First-principles data

Compound, Symmetry, Functional, Result
rhombohedral Bi2Po2S, "R-3m, #166", r2SCAN+rVV10, E_above_hull 0.0 meV/atom; crystal binding energy relative to isolated atoms 2.88 eV per atom; volumetric mass density 8.73 g/cm³; formation energy per atom including spin-orbit coupling -0.168 eV per atom
monoclinic Zr4Zn2S, "C2/m, #12", r²SCAN, CIE 1976 lightness 75; CIELAB a* 1; b* 2; metric chroma C*_ab 2
Ba5Ag2N2, C2/m, r2SCAN+rVV10, Ba–N nearest-neighbor distance 2.41 Å; shortest Ag–Ag distance 2.74 Å
monoclinic Na2CeAcSe4, "P2/m, #10", r2SCAN+rVV10, 4p-projected electron count per Se site in the occupied bands 4.8; mean energy of the filled selenium 4p states measured from the valence band edge -2.57 eV
Sc3ZnIn2, P4/mmm, r²SCAN, 3d-projected electron count per Sc site in the occupied bands 2.0; barycentre of the filled part of the Sc 3d band referenced to the Fermi energy -1.60 eV; 3d-projected electron count per Zn site in the occupied bands 9.9; barycentre of the filled part of the Zn 3d band referenced to the Fermi energy -7.40 eV; 5s-projected electron count per In site in the occupied bands 1.2; barycentre of the filled part of the In 5s band referenced to the Fermi energy -6.03 eV
tetragonal ordered Ba0.5Sr0.5HfO3, "I-42m, #121", r²SCAN, 5p-projected electron count per Ba site in the occupied bands 5.9; mean energy of the filled barium 5p states measured from the valence band edge -10.24 eV; 5d-projected electron count per Hf site in the occupied bands 1.8; mean energy of the filled hafnium 5d states measured from the valence band edge -2.72 eV; 2p-projected electron count per O site in the occupied bands 5.1; mean energy of the filled oxygen 2p states measured from the valence band edge -1.68 eV
monoclinic ordered RbSr0.5Ca0.5F3, "P21/c, #14", r²SCAN, electric field gradient V_zz at Rb -2.44 ×10²¹ V/m²; EFG asymmetry parameter η at the Rb site 0.57; magnitude of e²qQ/h at the Rb site 7.87 MHz; position of the highest-frequency peak in the rubidium NQR spectrum 4.14 MHz; electric field gradient V_zz at Sr 0.84 ×10²¹ V/m²; EFG asymmetry parameter η at the Sr site 0.14
orthorhombic Ba8RhPdPt2, "Cmmm, #65", r²SCAN, interband part of Im ε(ω) at a photon energy of 0.5 eV 22; interband part of Im ε(ω) at a photon energy of 0.75 eV 23; interband part of Im ε(ω) at a photon energy of 1 eV 20; interband part of Im ε(ω) at a photon energy of 1.25 eV 19; interband part of Im ε(ω) at a photon energy of 1.5 eV 18; interband part of Im ε(ω) at a photon energy of 2 eV 8.2
Rb2(N3)I, P4/mbm, r2SCAN+rVV10, G-modulus 11.9 GPa; Young's modulus 29.7 GPa; Poisson ratio 0.25; volumetric mass density 3.68 g/cm³; bulk modulus (K) 19.4 GPa; universal anisotropy 0.06
monoclinic Ca8Rh2Sn, "C2/m, #12", r²SCAN, ΔE_f -0.36 eV per atom
triclinic C14H10BrNO2, "P-1, #2", r2SCAN+rVV10, energy separation ΔE to the next valence band 0.03 eV
monoclinic Ca5Co2Sc2O12, "C2, #5", r2SCAN+U, electric field gradient V_zz at Co 12.9 ×10²¹ V/m²; EFG asymmetry parameter η at the Co site 0.94; magnitude of e²qQ/h at the Co site 131 MHz; position of the highest-frequency peak in the cobalt NQR spectrum 25.4 MHz
orthorhombic Ba3Pd2Sn2, "Pbcm, #57", r²SCAN, average QTAIM charge of Ba 1.16 e; average QTAIM charge of Pd -0.90 e; average QTAIM charge of Sn -0.84 e
C10H6F3N, P212121, r2SCAN+rVV10, atomic volume 10.0 Å^3/atom
La3AgSnSe7, P63, r2SCAN+rVV10 shifted to the HSE06 gap, ordinary index n_o at 589 nm (E ⊥ c) 3.09; refractive index along the c axis at 589 nm 3.08
hexagonal CaPt2B, "P6222, #180", r²SCAN, magnitude of e²qQ/h at the B site 1.05 MHz; position of the highest-frequency peak in the boron NQR spectrum 0.575 MHz
cubic Ba2MgSbO6, "Fm-3m, #225", r²SCAN, O spin moment magnitude (with SOC) 0.16 μB; total spin moment M_spin with spin–orbit coupling (SOC) 1.00 μB per formula unit
SrFeTi(PO4)3, R3c, r2SCAN+U, "hole effective mass m_h* in the (001) plane 1.9 m_0; m*_h,∥c 7.9 m_0"
DyRu2SiC, Cmcm, r²SCAN, G-modulus 84.2 GPa; Young's modulus 221 GPa; Poisson ratio 0.31; volumetric mass density 9.03 g/cm³; bulk modulus (K) 196 GPa; universal anisotropy 0.31
trigonal Zn4MnTe5, "P3m1, #156", r2SCAN+rVV10, electron density-of-states effective mass 2.8 m_0; electron effective density of states (Nc) at room temperature 1.2e+20 per cm³; energy offset of the next same-spin conduction band 0.02 eV; effective mass of a hole (m*_h) 0.77 m_0; hole DOS mass m_dh 1.1 m_0; valence-band effective DOS at room temperature 2.7e+19 per cm³
monoclinic Ag3SiF7, "Cm, #8", r2SCAN shifted to the HSE06 gap, absorption threshold for vertical transitions at α = 1 μm⁻¹ 3.71 eV; calculated excess of the optical onset over the energy gap 0.65 eV; absorption threshold for vertical transitions at α = 10 μm⁻¹ 4.63 eV; direct absorption coefficient at 589 nm 0.00 per μm; theoretical maximum power conversion efficiency of a 0.5 μm thick solar cell from direct absorption 0.6 %
tetragonal MnHf(AsO4)2, "I-4m2, #119", HSE06, calculated E_g^dir 4.14 eV; calculated E_g^SOC 4.12 eV
Ti4IrN2, Cmcm, r²SCAN, C_abs/V of a small sphere in water (400–700 nm) 14 μm²/μm³; C_abs/V of a small sphere in water (700–1350 nm) 4.6 μm²/μm³
Sc4NbRu5, P4/mmm, r²SCAN, bulk modulus 169 GPa